Simulation summary

Germanium at the silicon position (Ge_Si) in beta-trisilicon tetranitride (charge -1, spin 1/2, about Cs symmetry, nucleus: Si with 4 N at 1.65 to 1.74 Å, 3.03 Å from the atom with the most spin, mean of 2 alike) was studied in HSE06 (remark: this charge is never the stable one), where its atomic spin population (Voronoi partitioning) equals 0.031 electrons, its PAW-sphere s spin population of the atom equals 0.004 electrons, its p-orbital spin population in the atom's PAW sphere equals 0.010 electrons and its d-orbital spin population in the atom's PAW sphere equals 0.008 electrons.

Within PBEsol on HSE06 geometries, a cobalt substitutional (Co_Si) in elemental silicon-I (charge 0, spin 1/2, about C3v symmetry, nucleus: Si with 4 Si at 2.36 to 2.38 Å, 5.92 Å from the atom with the most spin, mean of 6 alike) (remark: not fully relaxed; another electronic state than HSE06's; may be spin-contaminated) is found to have an atomic spin population (Voronoi partitioning) of -0.002 electrons.

Within HSE06, an oxygen–oxygen defect pair (O_C–O_i) in 4H-carborundum (4H polytype, charge +1, spin 1/2, on the hexagonal site of C, about Cs symmetry, nucleus: Si with 4 C at 1.88 to 1.90 Å, 3.05 Å from the atom with the most spin, mean of 2 alike) (remark: this charge is never the stable one) is found to have an atomic spin population (Voronoi partitioning) of 0.009 electrons, a PAW-sphere s spin population of the atom of 0.002 electrons and a p-orbital spin population in the atom's PAW sphere of 0.002 electrons.

An arsenic–fluorine defect pair (As_Si–F_i) in alpha-quartz silicon(IV) oxide (charge -1, spin 1/2, about C1 symmetry, nucleus: Si with 4 O at 1.60 to 1.63 Å, 3.07 Å from the atom with the most spin) was studied in r²SCAN on HSE06 geometries (remark: this charge is never the stable one), where its atomic spin population (Voronoi partitioning) equals 0.006 electrons.

Within r²SCAN on HSE06 geometries, interstitial F next to interstitial H in monoclinic HfO2 (P21/c) (charge -1, spin 1/2, about C1 symmetry, nucleus: F with 3 Hf at 2.10 to 2.49 Å and 2 O at 2.25 Å, part of the defect, 3.45 Å from the atom with the most spin) (remark: this charge is never the stable one) is found to have an atomic spin population (Voronoi partitioning) of 0.003 electrons.